Q: What does MS2 give for rutile TiO2 (P42/mnm) (at 4.5 GPa) (remark: doubtful: it includes the strain energy of another functional's geometry)?
A: The enthalpy relative to the Fd-3m structure is -514.8 meV/atom.